DFT results

We ran r2SCAN on Mn2B (Cmcm) and found that its formation energy per atom is -0.28 eV atom⁻¹. Experimentally, Mn2B (tetragonal, I4/mcm) has a formation enthalpy of -91.6 kJ/mol (298 K).